Q: What does r2SCAN-D4/SMD//B3LYP-D4 give for the hydrolytic cleavage of the Si–N bond of Si(OH)$_{2}$-NH in the cyclic silicon nitride cluster Si(OH)$_{2}$NH(SiH$_{2}$NH) by aqueous acid (H$_{3}$O⁺) (3 further explicit waters, etchant at 1 mol/L, an alternative to the lowest path found, associative path) (remark: this method missed its lab check; the vibrations don't confirm a saddle; ωB97M-V's Si-N barriers are far below those from measured etch rates)?
A: The ΔG‡(25 °C, largest rise from reactants or any earlier minimum) is 11.7 kJ mol⁻¹.

Task: estimate the ωB97M-V/C-PCM//B3LYP-D4 result for the reaction of H$_{2}$SO$_{4}$ with SiF$_{3}$–OSi(OH)$_{3}$ (model compound for SiO$_{2}$) that cleaves the Si–O linkage in aqueous solution (3 further explicit waters, etchant at 1 mol/L, its parts already together, associative path) (remark: this method missed its lab check).
Answer: ΔG‡(25 °C, largest rise from reactants or any earlier minimum) 62.3 kJ mol⁻¹ and lg(k/s⁻¹) per bond from Eyring theory at 25 °C and c(preassociated etchant) = 1 mol/L 1.9

Task: estimate the ωB97M-V/C-PCM//B3LYP-D4 result for the solution-phase Si-Si bond oxidation of SiH(SiH$_{3}$)(OH)-SiH$_{3}$ (Si cluster model, oxidizer: H$_{2}$O$_{2}$, solvent: water) (3 further explicit waters, etchant at 1 mol/L, an alternative to the lowest path found, multistep oxidation) (remark: this method missed its lab check).
Answer: ΔG‡(25 °C, largest rise from reactants or any earlier minimum) 110.5 kJ mol⁻¹

Q: What does r2SCAN-D4/SMD//B3LYP-D4 give for the aqueous cleavage of the Si-O bond of Si(OH)3-OAl(OH)2(H2O) (a cluster model of a silicate of Al) by H3PO4 (3 further explicit waters, etchant at 1 mol/L, associative path) (remark: this method missed its lab check; the metal has fewer neighbors than in many solids, so may react far more easily than its film; the metal may hold too few waters; forms with a further bridge, which can be much lower, were left out)?
A: The ΔG‡(25 °C, largest rise from reactants or any earlier minimum) is 55.5 kJ mol⁻¹ and the log10 k (Eyring, per bond, k in s⁻¹, 25 °C, 1 M etchant) is 3.1.

Q: What does ωB97M-V/C-PCM//B3LYP-D4 give for the aqueous cleavage of the Si-Cl bond of SiCl2(OH)-Cl by HF2⁻ (3 further explicit waters, etchant at 1 mol/L, associative path) (remark: this method missed its lab check)?
A: The ΔG‡(25 °C, largest rise from reactants or any earlier minimum) is 27.7 kJ mol⁻¹ and the log10 k (Eyring, per bond, k in s⁻¹, 25 °C, 1 M etchant) is 7.9.

Task: estimate the ωB97M-V/C-PCM//B3LYP-D4 result for the aqueous reaction Si(NH$_{2}$)$_{3}$-OSiH$_{3}$ + H2O (Si-O bond cleavage, silicon oxynitride cluster model) (3 further explicit waters, in pure water, a second alternative to the lowest path found, associative path) (remark: this method missed its lab check).
Answer: ΔG‡(25 °C, largest rise from reactants or any earlier minimum) 88.2 kJ mol⁻¹

Q: What does ωB97M-V/C-PCM//B3LYP-D4 give for Si-N bond breaking by acid hydrolysis (H$_{3}$O⁺, aqueous) in the Si(CH$_{3}$)$_{3}$-NHSiH$_{3}$ cluster model of SiCN (3 further explicit waters, etchant at 1 mol/L, associative path) (remark: this method missed its lab check; ωB97M-V's Si-N barriers are far below those from measured etch rates)?
A: The ΔG‡(25 °C, largest rise from reactants or any earlier minimum) is 31.3 kJ mol⁻¹ and the log10 k (Eyring, per bond, k in s⁻¹, 25 °C, 1 M etchant) is 7.3.

Q: What does LC-ωPBE-D3(BJ)/SMD//B3LYP-D4 give for the Si–H bond-breaking reaction of SiH$_{2}$F-H with water in the aqueous phase (3 further explicit waters, in pure water, associative path) (remark: this method missed its lab check)?
A: The ΔG‡(25 °C, largest rise from reactants or any earlier minimum) is 70.9 kJ mol⁻¹ and the log10 of the Eyring rate constant per bond (s⁻¹) in pure water at 25 °C is 0.4.

Task: estimate the PBE0-D3(BJ)/SMD//B3LYP-D4 result for the rupture of the Si–N linkage of Si(OH)$_{3}$–NH$_{2}$ (a molecular model of silicon nitride) on reaction with the F⁻ ion in water (3 further explicit waters, etchant at 1 mol/L, associative path) (remark: this method missed its lab check; ωB97M-V's Si-N barriers are far below those from measured etch rates).
Answer: ΔG‡(25 °C, largest rise from reactants or any earlier minimum) 41.6 kJ mol⁻¹ and log10 k (Eyring, per bond, k in s⁻¹, 25 °C, 1 M etchant) 5.5

Q: What does ωB97M-V/C-PCM//B3LYP-D4 give for aqueous-phase Si–Br bond breaking induced by the HF$_{2}$⁻ ion in SiH$_{2}$(SiH$_{3}$)–Br (model cluster for halogen-etched silicon) (3 further explicit waters, etchant at 1 mol/L, associative path) (remark: this method missed its lab check; rough, as its top isn't a saddle)?
A: The ΔG‡(25 °C, largest rise from reactants or any earlier minimum) is 35.8 kJ mol⁻¹ and the log10 k (Eyring, per bond, k in s⁻¹, 25 °C, 1 M etchant) is 6.5.

Q: What does PBE0-D3(BJ)/SMD//B3LYP-D4 give for the aqueous etch step in which H2O, aided by H$_{3}$PO$_{4}$, breaks the Si-N bond of SiF-NH at one corner of the silicon nitride model cage Si$_{4}$(NH)$_{6}$ with H on the other corners (3 further explicit waters, etchant at 1 mol/L, an alternative to the lowest path found, associative path) (remark: this method missed its lab check; ωB97M-V's Si-N barriers are far below those from measured etch rates)?
A: The ΔG‡(25 °C, largest rise from reactants or any earlier minimum) is 17.0 kJ mol⁻¹.

Task: estimate the LC-ωPBE-D3(BJ)/SMD//B3LYP-D4 result for the aqueous Si(OH)$_{3}$-CH$_{2}$SiH$_{3}$ + F⁻ reaction (Si-C cleavage, SiC or SiCO cluster model) (1 further explicit water, etchant at 1 mol/L, associative path) (remark: this method missed its lab check; B3LYP-D4 and ωB97M-V disagree, so the saddle may be misplaced; with so few waters the separated reactants lie too high, so the etchant seems too reactive).
Answer: ΔG‡(25 °C, largest rise from reactants or any earlier minimum) 118.9 kJ mol⁻¹ and log10 k (Eyring, per bond, k in s⁻¹, 25 °C, 1 M etchant) -8.0

Q: What does ωB97M-V/SMD//B3LYP-D4 give for the reaction of the HF$_{2}$⁻ anion with Ge(SiH$_{3}$)(OH)$_{2}$–SiH$_{3}$ (model compound for SiGe) that cleaves the Ge–Si linkage in water (4 further explicit waters, etchant at 1 mol/L, direct path with no adduct) (remark: this method missed its lab check; ωB97M-V's barriers for Ge and SiGe are far above those from measured etch rates)?
A: The ΔG‡(25 °C, largest rise from reactants or any earlier minimum) is 133.4 kJ mol⁻¹, the log10 k (Eyring, per bond, k in s⁻¹, 25 °C, 1 M etchant) is -10.6 and the common logarithm of the per-bond second-order rate constant k$_{2}$ in L mol⁻¹ s⁻¹ (Eyring theory, 25 °C, infinite dilution) is -10.6.

Task: estimate the ωB97M-V/C-PCM//B3LYP-D4 result for Si(OSiH$_{3}$)$_{2}$(OH)–CH$_{3}$ + H$_{3}$O⁺(aq) (Si–C acid hydrolysis, low-k OSG cluster model) (3 further explicit waters, etchant at 1 mol/L, dissociative path) (remark: this method missed its lab check; probably too high, as the hydronium must stay beside the bond).
Answer: ΔG‡(25 °C, largest rise from reactants or any earlier minimum) 193.2 kJ mol⁻¹ and log10 k (Eyring, per bond, k in s⁻¹, 25 °C, 1 M etchant) -21.1

Task: estimate the PBE0-D3(BJ)/SMD//B3LYP-D4 result for Ge-Si bond oxidation in SiGe (modeled as a Ge(SiH$_{3}$)$_{2}$(OH)-SiH$_{3}$ cluster) by peracetic acid (PAA) in aqueous solution (3 further explicit waters, etchant at 1 mol/L, multistep oxidation) (remark: this method missed its lab check; the vibrations don't confirm a saddle; ωB97M-V's barriers for Ge and SiGe are far above those from measured etch rates).
Answer: ΔG‡(25 °C, largest rise from reactants or any earlier minimum) 69.4 kJ mol⁻¹ and log10 k (Eyring, per bond, k in s⁻¹, 25 °C, 1 M etchant) 0.6

Task: estimate the LC-ωPBE-D3(BJ)/SMD//B3LYP-D4 result for the SiON wet-etch step in which OH⁻ cleaves the Si-O bond of the model cluster Si(NHSiH$_{3}$)$_{2}$(OH)-OSiH$_{3}$ in water (3 further explicit waters, etchant at 1 mol/L, associative path) (remark: this method missed its lab check).
Answer: ΔG‡(25 °C, largest rise from reactants or any earlier minimum) 45.8 kJ mol⁻¹ and log10 k (Eyring, per bond, k in s⁻¹, 25 °C, 1 M etchant) 4.8

Q: What does PBE0-D3(BJ)/SMD//B3LYP-D4 give for the aqueous cleavage of the Si-Cl bond of SiCl(OH)2-Cl by OH⁻ (3 further explicit waters, etchant at 1 mol/L, direct path with no adduct) (remark: this method missed its lab check)?
A: The ΔG‡(25 °C, largest rise from reactants or any earlier minimum) is 54.9 kJ mol⁻¹ and the log10 k (Eyring, per bond, k in s⁻¹, 25 °C, 1 M etchant) is 3.2.

Task: estimate the ωB97M-V/C-PCM//B3LYP-D4 result for the aqueous cleavage of the Si-O bond of Si(OSiH3)3-OH (a cluster model of SiO2) by HCl (3 further explicit waters, etchant at 1 mol/L, its parts already together, direct path with no adduct) (remark: this method missed its lab check).
Answer: ΔG‡(25 °C, largest rise from reactants or any earlier minimum) 76.3 kJ mol⁻¹ and lg(k/s⁻¹) per bond from Eyring theory at 25 °C and c(preassociated etchant) = 1 mol/L -0.6

Task: estimate the PBE0-D3(BJ)/SMD//B3LYP-D4 result for Si-N bond breaking in silicon nitride (modeled by the cluster Si(NH$_{2}$)$_{3}$-N(SiH$_{3}$)$_{2}$) by an aqueous etchant of HF plus HCl (3 further explicit waters, etchant at 1 mol/L, its parts already together, associative path) (remark: this method missed its lab check; probably overstates the barrier, as another protonated group would leave first; ωB97M-V's Si-N barriers are far below those from measured etch rates).
Answer: ΔG‡(25 °C, largest rise from reactants or any earlier minimum) 75.6 kJ mol⁻¹ and lg(k/s⁻¹) per bond from Eyring theory at 25 °C and c(preassociated etchant) = 1 mol/L -0.5

Q: What does PBE0-D3(BJ)/SMD//B3LYP-D4 give for the solution-phase Si-Si bond oxidation of Si(SiH$_{3}$)$_{2}$F-SiH$_{3}$ (Si cluster model, oxidizer: H$_{2}$O$_{2}$, solvent: water) (3 further explicit waters, etchant at 1 mol/L, multistep oxidation) (remark: this method missed its lab check)?
A: The ΔG‡(25 °C, largest rise from reactants or any earlier minimum) is 64.4 kJ mol⁻¹ and the log10 k (Eyring, per bond, k in s⁻¹, 25 °C, 1 M etchant) is 1.5.

Q: What does r2SCAN-D4/SMD//B3LYP-D4 give for Ge–O bond cleavage in Ge(OH)$_{3}$-OGeH$_{3}$ (a cluster model of GeO$_{2}$) by F⁻ in aqueous solution (3 further explicit waters, etchant at 1 mol/L, an alternative to the lowest path found, associative path) (remark: this method missed its lab check)?
A: The ΔG‡(25 °C, largest rise from reactants or any earlier minimum) is 56.9 kJ mol⁻¹.

Q: What does ωB97M-V/SMD//B3LYP-D4 give for water attack on the SiN_x model cluster Si(NH$_{2}$)(OH)$_{2}$-N(SiH$_{3}$)$_{2}$ in the aqueous phase with rupture of the Si–N bond (3 further explicit waters, in pure water, associative path) (remark: this method missed its lab check; ωB97M-V's Si-N barriers are far below those from measured etch rates)?
A: The ΔG‡(25 °C, largest rise from reactants or any earlier minimum) is 64.9 kJ mol⁻¹ and the log10 of the Eyring rate constant per bond (s⁻¹) in pure water at 25 °C is 1.4.

Q: What does DLPNO-CCSD(T)/CBS//B3LYP-D4 plus ωB97M-V/SMD solvation give for the reaction of HF with GeHF$_{2}$–SiH$_{3}$ (model compound for SiGe) that cleaves the Ge–Si linkage in aqueous solution (3 further explicit waters, etchant at 1 mol/L, direct path with no adduct) (remark: this method missed its lab check; ωB97M-V's barriers for Ge and SiGe are far above those from measured etch rates)?
A: The ΔG‡(25 °C, largest rise from reactants or any earlier minimum) is 206.3 kJ mol⁻¹ and the log10 k (Eyring, per bond, k in s⁻¹, 25 °C, 1 M etchant) is -23.3.

Task: estimate the PBE0-D3(BJ)/SMD//B3LYP-D4 result for the GeH(GeH$_{3}$)$_{2}$-GeH$_{3}$ + F⁻ reaction in water (Ge-Ge cleavage, Ge cluster model) (3 further explicit waters, etchant at 1 mol/L, direct path with no adduct) (remark: this method missed its lab check; ωB97M-V's barriers for Ge and SiGe are far above those from measured etch rates).
Answer: ΔG‡(25 °C, largest rise from reactants or any earlier minimum) 165.8 kJ mol⁻¹ and log10 k (Eyring, per bond, k in s⁻¹, 25 °C, 1 M etchant) -16.3

Task: estimate the r2SCAN-D4/SMD//B3LYP-D4 result for the aqueous cleavage of the Si-Cl bond of SiCl2(OH)-Cl by water (helped by HF) (3 further explicit waters, etchant at 1 mol/L, an alternative to the lowest path found, associative path) (remark: this method missed its lab check).
Answer: ΔG‡(25 °C, largest rise from reactants or any earlier minimum) 61.6 kJ mol⁻¹

Q: What does LC-ωPBE-D3(BJ)/SMD//B3LYP-D4 give for the aqueous cleavage of the Si-Ge bond of Si(OSiH3)(GeH3)2-GeH3 (a cluster model of SiGe under its native oxide) by water (3 further explicit waters, in pure water, direct path with no adduct) (remark: this method missed its lab check; ωB97M-V's barriers for Ge and SiGe are far above those from measured etch rates)?
A: The ΔG‡(25 °C, largest rise from reactants or any earlier minimum) is 94.0 kJ mol⁻¹ and the log10 of the Eyring rate constant per bond (s⁻¹) in pure water at 25 °C is -3.7.

Task: estimate the r2SCAN-D4/SMD//B3LYP-D4 result for the aqueous cleavage of the Si-O bond of SiF2-O in the ring SiF2O(SiH2O)3 (a cluster model of SiO2) by HF with H3O⁺ (3 further explicit waters, etchant at 1 mol/L, its parts already together, associative path) (remark: this method missed its lab check).
Answer: ΔG‡(25 °C, largest rise from reactants or any earlier minimum) 52.3 kJ mol⁻¹ and lg(k/s⁻¹) per bond from Eyring theory at 25 °C and c(preassociated etchant) = 1 mol/L 3.6

Q: What does PBE0-D3(BJ)/SMD//B3LYP-D4 give for the aqueous cleavage of the Si-O bond of Si(OSi(OH)3)2F-OSi(OH)3 (a cluster model of SiO2) by acid hydrolysis with H3O⁺ (3 further explicit waters, etchant at 1 mol/L, an alternative to the lowest path found, associative path) (remark: this method missed its lab check; probably too high, as the hydronium must stay beside the bond)?
A: The ΔG‡(25 °C, largest rise from reactants or any earlier minimum) is 93.5 kJ mol⁻¹.

Q: What does LC-ωPBE-D3(BJ)/SMD//B3LYP-D4 give for the aqueous cleavage of the Mo-O bond of MoO2(OH)-OMoO2OH (a cluster model of MoO3) by OH⁻ (3 further explicit waters, etchant at 1 mol/L, hydrolysis) (remark: this method missed its lab check; the metal has fewer neighbors than in many solids, so may react far more easily than its film; the metal may hold too few waters; ωB97M-V's barriers on metals are below measured ones; forms with a further bridge, which can be much lower, were left out)?
A: The ΔG‡(25 °C, largest rise from reactants or any earlier minimum) is 26.0 kJ mol⁻¹ and the log10 k (Eyring, per bond, k in s⁻¹, 25 °C, 1 M etchant) is 8.2.

Task: estimate the r2SCAN-D4/SMD//B3LYP-D4 result for the aqueous cleavage of the Ta-O bond of TaO(OH)2-OTaO(OH)2 (a cluster model of Ta2O5) by Cl⁻ (3 further explicit waters, etchant at 1 mol/L, a path on which the metal first binds the new group) (remark: this method missed its lab check; the metal has fewer neighbors than in many solids, so may react far more easily than its film; the metal may hold too few waters; ωB97M-V's barriers on metals are below measured ones; forms with a further bridge, which can be much lower, were left out).
Answer: Gibbs energy of activation at 25 °C taken as the largest increase from the reactants or any preceding minimum on or off the reaction path 62.6 kJ mol⁻¹ and log10 k (Eyring, per bond, k in s⁻¹, 25 °C, 1 M etchant) 1.8

Task: estimate the LC-ωPBE-D3(BJ)/SMD//B3LYP-D4 result for Ge–H bond rupture by H2O attack on the Ge model cluster GeH(GeH$_{3}$)$_{2}$–H in liquid water (no further explicit waters, etchant at 1 mol/L, direct path with no adduct) (remark: this method missed its lab check; ωB97M-V's barriers for Ge and SiGe are far above those from measured etch rates).
Answer: ΔG‡(25 °C, largest rise from reactants or any earlier minimum) 222.2 kJ mol⁻¹ and log10 of the Eyring rate constant per bond (s⁻¹) in pure water at 25 °C -26.1

Q: What does ωB97M-V/C-PCM//B3LYP-D4 give for Ge–H bond rupture in aqueous medium with F⁻ as the etching species (SiGe represented by the cluster GeH(SiH$_{3}$)(OH)–H) (3 further explicit waters, etchant at 1 mol/L, associative path) (remark: this method missed its lab check; rough, as its top isn't a saddle; ωB97M-V's barriers for Ge and SiGe are far above those from measured etch rates)?
A: The ΔG‡(25 °C, largest rise from reactants or any earlier minimum) is 143.2 kJ mol⁻¹ and the log10 k (Eyring, per bond, k in s⁻¹, 25 °C, 1 M etchant) is -12.3.